DFT results

[rev-vdW-DF2//r2SCAN+rVV10] NH-functionalized TiN(111) with all sites of the next N plane taken by NH, reaction N-H* + MoF6 → N-MoF5* + HF, 0.93 nm² supercell (remark: r2SCAN+rVV10 missed its lab check on barriers): transition-state energy relative to the separated reactants = 0.12 eV
[optB88-vdW//r2SCAN+rVV10] bare Ru(0001) surface, reaction Ru(tmm)(CO)3 → Ru(tmm)(CO)2* + CO* (Ru(tmm)(CO)3 = tricarbonyl(trimethylenemethane)ruthenium) at a full inhibitor layer of CF3C2H4SH (bound by CF3C2H4SH → C3H4SF3* + ½ H2; 5.7 per nm²), 1.57 nm² supercell (remark: not checked against measurements; from a constrained structure, not a true saddle; the inhibitors move aside, over an unknown barrier): transition-state energy relative to the separated reactants = 5.80 eV, activation barrier from the adsorbed state = 6.19 eV, ETS(inhibited) − ETS(uninhibited), each at its best site = 8.95 eV
[optB88-vdW//r2SCAN+rVV10] bare W(110) surface, reaction HfCl4 → HfCl3* + Cl* at a full inhibitor layer of benzoic acid (bound by PhCOOH → C7H5O2* + ½ H2; 2.0 per nm²), less one molecule per cell,, 1.48 nm² supercell (remark: not checked against measurements): transition-state energy relative to the separated reactants = -2.75 eV, activation barrier from the adsorbed state = 0.42 eV, ETS(inhibited) − ETS(uninhibited), each at its best site = -0.31 eV, ΔE, separated reactants → adsorbed products = -2.77 eV
[HSE06-D3(BJ)//r2SCAN+rVV10] amorphous HfO2 surface bearing 6.7 OH groups per nm², reaction [C6H4N3]* + Hf(NMe2)4 → NMe2* + [C6H4N3]Hf(NMe2)3* (Hf(NMe2)4 = tetrakis(dimethylamido)hafnium) at a full inhibitor layer of benzotriazole (bound by benzotriazole + OH* → C6H4N3* + H2O; 4.2 per nm²), 1.19 nm² supercell (remark: not checked against measurements; from a constrained structure, not a true saddle; one patch of a glass that a learned potential made): transition-state energy relative to the separated reactants = 1.67 eV, activation barrier from the adsorbed state = 2.52 eV
[ωB97M-V//r2SCAN+rVV10] amorphous SiO2 surface bearing 4.1 OH groups per nm², reaction O-H* + AlHMe2 → O-AlHMe* + CH4 (AlHMe2 = hydridodimethylaluminium) at a full inhibitor layer of (dimethylamino)trimethylsilane (bound by SiMe3(NMe2) + H* → SiC3H9* + C2H7N; 2.8 per nm²), 1.45 nm² supercell (remark: not checked against measurements; one patch of a glass that a learned potential made; the slab has a lower form): transition-state energy relative to the separated reactants = 0.07 eV, activation barrier from the adsorbed state = 1.00 eV, ETS(inhibited) − ETS(uninhibited), each at its best site = 0.81 eV, ΔE, separated reactants → adsorbed products = -2.07 eV, energy of the separated products relative to the separated reactants = -2.12 eV
[r2SCAN+rVV10] bare Cu(111) surface, reaction Ru(EtCp)2 → C14H17Ru* + H* (by C-H scission; Ru(EtCp)2 = bis(ethylcyclopentadienyl)ruthenium) at a full inhibitor layer of butyltrihydroxysilane (bound by Si(nBu)(OH)3 → SiC4H11O3* + ½ H2; 5.4 per nm²), less one molecule per cell,, 1.48 nm² supercell (remark: not checked against measurements; a higher saddle may lie on the way; an unconfirmed saddle; the inhibitors move aside, over an unknown barrier; the reference layer relaxed to a lower form): transition-state energy relative to the separated reactants = 2.34 eV, activation barrier from the adsorbed state = 2.90 eV, ETS(inhibited) − ETS(uninhibited), each at its best site = 2.38 eV
[r2SCAN+rVV10] bare Mo(110) surface, reaction Si(OH)(OtBu)3 → Si(OH)(OtBu)2* + OtBu* (Si(OH)(OtBu)3 = tris(tert-butoxy)(hydroxy)silane) at a full inhibitor layer of aniline (bound by aniline → C6H6N* + ½ H2; 2.6 per nm²), less one molecule per cell,, 1.54 nm² supercell (remark: not checked against measurements): transition-state energy relative to the separated reactants = 1.13 eV, activation barrier from the adsorbed state = 2.58 eV, ETS(inhibited) − ETS(uninhibited), each at its best site = 2.81 eV, ΔE, separated reactants → adsorbed products = -0.05 eV
[r2SCAN+rVV10] hydroxylated (0001) surface of hexagonal La2O3 with 10.0 OH groups per nm², reaction O-H* + HfCp(NMe2)3 → O-Hf(NMe2)3* + CpH (HfCp(NMe2)3 = (cyclopentadienyl)tris(dimethylamido)hafnium), 1.20 nm² supercell (remark: this method missed its lab check on barriers; a lower path may exist; other bonds change too; the slab has a lower form; the surface has many forms, and lower ones may exist): transition-state energy relative to the separated reactants = -0.67 eV
[HSE06-D3(BJ)//r2SCAN+rVV10] amorphous MoO3 with 4.1 OH/nm² (model of the native oxide on Mo), reaction O-H* + Ru(tmm)(CO)3 → O-Ru(CO)3(tmm·H)* (Ru(tmm)(CO)3 = tricarbonyl(trimethylenemethane)ruthenium) at a full inhibitor layer of aniline (bound by aniline + OH* → C6H6N* + H2O; 2.7 per nm²), 1.46 nm² supercell (remark: not checked against measurements; a surface atom is drawn up, over an unknown barrier; from a constrained structure, not a true saddle; one patch of a glass that a learned potential made): transition-state energy relative to the separated reactants = 0.60 eV, activation barrier from the adsorbed state = 1.47 eV, ETS(inhibited) − ETS(uninhibited), each at its best site = 0.62 eV